{"compound": "hcp Ru", "space_group": "P63/mmc", "method": "M06-SX", "electronic DOS in a window of about ±0.2 eV centered on the Fermi energy [states/eV per atom]": 0.540, "mean magnitude of the group velocity on the Fermi surface [10⁵ m/s]": 10.21}
{"compound": "CaAu2In", "space_group": "P4/mmm", "method": "MS2", "electronic DOS in a window of about ±0.2 eV centered on the Fermi energy [states/eV per atom]": 0.362, "mean magnitude of the group velocity on the Fermi surface [10⁵ m/s]": 9.156}
{"compound": "Ga2InNAs2", "space_group": "Cm, #8", "method": "HSE06", "electronic DOS in a window of about ±0.2 eV centered on the Fermi energy [states/eV per atom]": 0.027}
{"compound": "CuSrO2", "space_group": "P4/mmm, #123", "system": "using the SrAgO2 cell parameters", "method": "optPBE-vdW", "electronic DOS in a window of about ±0.2 eV centered on the Fermi energy [states/eV per atom]": 0.395, "mean magnitude of the group velocity on the Fermi surface [10⁵ m/s]": 3.700}
{"compound": "Mo2VHf2", "space_group": "R-3m, #166", "method": "HSE06", "electronic DOS in a window of about ±0.2 eV centered on the Fermi energy [states/eV per atom]": 0.725, "modulus of rigidity (Hill average) [GPa]": 44.46, "Hill Young's modulus EH [GPa]": 122.1, "elastic constant C11 [GPa]": 229.3, "elastic constant C12 [GPa]": 137.1, "elastic constant C13 [GPa]": 113.7}
{"compound": "Ga3PtMg3Ge2", "space_group": "P-62m, #189", "method": "GGA-PBEsol", "electronic DOS in a window of about ±0.2 eV centered on the Fermi energy [states/eV per atom]": 0.172}
{"compound": "ZrScY", "space_group": "P3m1, #156", "method": "GGA-PBEsol", "electronic DOS in a window of about ±0.2 eV centered on the Fermi energy [states/eV per atom]": 1.375, "mean magnitude of the group velocity on the Fermi surface [10⁵ m/s]": 2.353, "modulus of rigidity (Hill average) [GPa]": 29.12, "Hill Young's modulus EH [GPa]": 74.95, "elastic constant C11 [GPa]": 107.4, "elastic constant C12 [GPa]": 42.40}
{"compound": "VTi3CN", "space_group": "Imm2, #44", "method": "r²SCAN", "electronic DOS in a window of about ±0.2 eV centered on the Fermi energy [states/eV per atom]": 0.505}